Computed values

- SrRuSi (P4/nmm): LDA heat of formation -0.62 eV atom⁻¹
- NbRb3Te4 (No. 36): r2SCAN+rVV10 heat of formation -0.96 eV atom⁻¹
- La4BiO9S3H (No. 6): r2SCAN heat of formation -2.61 eV atom⁻¹
- CdBaP2O7 (No. 2): r2SCAN+rVV10 heat of formation -2.64 eV atom⁻¹
- P2S (No. 44): r2SCAN heat of formation -0.06 eV atom⁻¹; vs observed: P4S2 (phase not stated): formation enthalpy -104 kJ/mol (298 K)
- GaPb2I5 (No. 156): rev-vdW-DF2 heat of formation -0.55 eV atom⁻¹
- Cu2C6N5H4Br (No. 9): r2SCAN+rVV10 heat of formation 0.06 eV atom⁻¹
- L12 AuPd3 (No. 221): r2SCAN heat of formation -0.06 eV atom⁻¹